Simulation summary

With r²SCAN molecular dynamics, we obtain for one impact of a neutral 14.3 eV Xe atom on bare Pt(111) (incident at 45° from the normal, on a line that passes 0.92 Å from Pt at the top and 1.05 Å from Pt at the top, slab at 0 K) (remark: one trajectory, not a mean) a kinetic energy of the retained atoms at the end of the 307 fs run of 2.71 eV, a ΔPE at the last time step (307 fs) of 3.45 eV and an energy lost to the surrounding solid (modeled as damping) by the end of the simulation at 307 fs of 1.61 eV.